crystal; space group; case; theory; remark; result
WMoSe2S2; P-6m2; neutral W-on-Se antisite, 24-atom cell; DFT-LDA; doubtful; "M_tot per cell 0.219 μ_B; largest single-site spin moment (m_max) 0.114 μ_B"
HfSn₂S₅Se; -; P_S center (site 3 of 5) in a sheet, 10% P substitution; HSE06 hybrid DFT; -; calculated gap between the highest occupied and lowest unoccupied levels 0.000 eV